Compound  Space group  Method  Remark  Result
Ba-Ag-Zn compound Ba4AgZn  P4/mmm  PET-MAD-S 1.6 (machine-learned potential)  -  second-order elastic constant C44 7.49 GPa; Poisson's ratio (Hill) 0.284
InBPSb  P3m1  DFT-PBEsol  -  second-order elastic constant C44 33.58 GPa; Poisson's ratio (Hill) 0.246; vL (polycrystal) 5.108 km s⁻¹; vt (polycrystal) 2.964 km s⁻¹; θD from elastic constants 352.3 K
SrAl2Ge2O8  P-3  MACE-MPA-0 (machine-learned potential)  -  second-order elastic constant C44 26.68 GPa; Poisson's ratio (Hill) 0.313; vL (polycrystal) 5.995 km s⁻¹; vt (polycrystal) 3.127 km s⁻¹; θD from elastic constants 421.2 K
NbV2C2  R-3m  SevenNet-0 (machine-learned potential)  -  second-order elastic constant C44 89.14 GPa; Poisson's ratio (Hill) 0.347; vL (polycrystal) 7.216 km s⁻¹; vt (polycrystal) 3.494 km s⁻¹; θD from elastic constants 520.7 K
BaGeOsO6  P312  MACE-MPA-0 (machine-learned potential)  -  second-order elastic constant C44 28.28 GPa; Poisson's ratio (Hill) 0.328; vL (polycrystal) 4.621 km s⁻¹; vt (polycrystal) 2.338 km s⁻¹; θD from elastic constants 315.2 K
HoOH  F-43m  DFT-r2SCAN  -  second-order elastic constant C44 74.97 GPa; maximum local spin moment 3.931 μB; Poisson's ratio (Hill) 0.257
MgSc2Hf  R-3m  SevenNet-0 (machine-learned potential)  -  second-order elastic constant C44 14.34 GPa; Poisson's ratio (Hill) 0.382; vL (polycrystal) 3.774 km s⁻¹; vt (polycrystal) 1.648 km s⁻¹; θD from elastic constants 192.2 K
KMgSbCl6  P312  DFT-HSE06  -  second-order elastic constant C44 6.08 GPa; Poisson's ratio (Hill) 0.323; vL (polycrystal) 3.170 km s⁻¹; vt (polycrystal) 1.621 km s⁻¹; θD from elastic constants 173.2 K
CuGa2AsTe2  I-4m2  PET-MAD-S 1.6 (machine-learned potential)  -  second-order elastic constant C44 38.28 GPa; Poisson's ratio (Hill) 0.277; vL (polycrystal) 4.029 km s⁻¹; vt (polycrystal) 2.239 km s⁻¹; θD from elastic constants 251.0 K
RuCo2GeSi2  P4mm  DFT-r2SCAN  doubtful  second-order elastic constant C44 71.77 GPa; Poisson's ratio (Hill) 0.348; vL (polycrystal) 6.276 km s⁻¹; vt (polycrystal) 3.030 km s⁻¹; θD from elastic constants 446.6 K
TiRu2Ni3Al4  P4mm  SevenNet-l3i5 (machine-learned potential)  -  second-order elastic constant C44 67.50 GPa; Poisson's ratio (Hill) 0.359; vL (polycrystal) 6.406 km s⁻¹; vt (polycrystal) 3.002 km s⁻¹; θD from elastic constants 427.9 K
Co3ZnGa2  P4/mmm  SevenNet-0 (machine-learned potential)  -  second-order elastic constant C44 102.2 GPa; Poisson's ratio (Hill) 0.357; vL (polycrystal) 5.351 km s⁻¹; vt (polycrystal) 2.525 km s⁻¹; θD from elastic constants 370.3 K
Sc-V-Ru compound ScV4Ru5  P4/mmm  MACE-MPA-0 (machine-learned potential)  -  second-order elastic constant C44 82.49 GPa; Poisson's ratio (Hill) 0.356; vL (polycrystal) 4.495 km s⁻¹; vt (polycrystal) 2.123 km s⁻¹; θD from elastic constants 293.8 K
Fe4Pd4Ni5  I4/m  EAM (force field)  -  second-order elastic constant C44 79.55 GPa; Poisson's ratio (Hill) 0.368; vL (polycrystal) 4.655 km s⁻¹; vt (polycrystal) 2.125 km s⁻¹; θD from elastic constants 307.0 K
Ni-Al-Ru compound NiAl2Ru2  P4/m  PET-OMat-S (machine-learned potential)  -  second-order elastic constant C44 131.2 GPa; highest zone-center phonon frequency of the computed cell 372.2 cm-1; Poisson's ratio (Hill) 0.284; vL (polycrystal) 6.323 km s⁻¹; vt (polycrystal) 3.470 km s⁻¹; θD from elastic constants 489.1 K
thallium indium fluoride (TlInF3)  I4/mmm  DFT-PBEsol  -  second-order elastic constant C44 -4.17 GPa